MgCu2Se2, (11-20) film, about 8 Å thick (on the ordered crystal's own axes), with S for the outermost Se by DFT-HSE06 => electron affinity 3.44 eV
trigonal intermetallic CoAuIn (space group No. 156) by DFT-PBEsol => lowest optical phonon at the zone centre (negative if imaginary) 76.15 cm⁻¹
hexagonal calcium nickel arsenide (Ca6NiAs2) (space group No. 189) by DFT-HSE06 => calculated band gap 0.00 eV
post-titanite CaGe2O5, substitutional C on the O site (C_O) (site 3 of 4), 1 out of 20 by SevenNet-l3i5 (machine-learned potential) => substitution energy 6.67 eV
monoclinic intermetallic Fe3Pt2Ni (space group No. 12) by DFT-HSE06 => net magnetic moment 1.84 μB/atom
ceria (ceric oxide) (space group No. 225), substitutional H on the O site (H_O), 1 out of 32 by DFT-PBEsol => lattice constant a 5.404 Å, mean distance from the doped site to its 4 nearest neighbours 2.419 Å, change in volume per atom 0.349 %
trigonal titanium platinum nickel germanide (Ti3Pt2NiGe3) (space group No. 156), (11-20) slab, thickness t = 8.2 Å by DFT-PBEsol => electron affinity 4.16 eV
rock-salt ScS (space group Fm-3m), Ta substituting for Sc, 1 in 16 by AM05 => density of states within about 0.4 eV of the Fermi level 0.578 states/eV per atom